Simulation summary

We ran PBEsol (partly with r2SCAN force constants) + T-matrix and Boltzmann transport on potassium on the carbon site in 4H-SiC [P63mc] (hexagonal C position in the 4H lattice, charge q = +1, 2 unpaired e⁻, free-carrier scattering omitted, directional avg.) (remark: the same calculation in r2SCAN missed its lab check on dopants that give free carriers; the defect's scattering is probably a little low; leaves out scattering by the defect's spin or reorientation; from a small supercell, whose images affect the defect strongly; sensitive to a small gap between the defect's levels) and found that its n_defect for a 10% reduction in κL at room temperature is 2.1e+18 per cm³ and its n_defect for a 50% reduction in κL at room temperature is 3.8e+19 per cm³.